Calculated properties

LAK on r²SCAN geometries run on amorphous InGaZnO4 (cooled at 3 K/ps), O atom (bonded to 1 In, 1 Ga and 1 Zn; to 1 In, 1 Ga and 2 Zn without the defect; 2.52 Å from the defect) at an O vacancy (charge +2; the missing O was bonded to 1 In, 1 Ga and 2 Zn; nearest metals Ga at 1.9 Å, In at 2.1 Å, Zn at 2.5 Å, Zn at 2.5 Å and In at 3.7 Å) (remark: such values missed their lab check; a learned potential made the glass) finished: electric quadrupole coupling constant C_Q of the O-17 nucleus = 2.81 MHz
PBEsol + Kubo-Greenwood run on amorphous-phase Ta54C36N10, melt-quenched, atoms at rest (remark: the same calculation in r2SCAN missed its lab check on glasses; some light atoms bonded to each other; one sample is partly crystalline; a learned potential made the glass) finished: resistivity at 0 K = 203 uOhm cm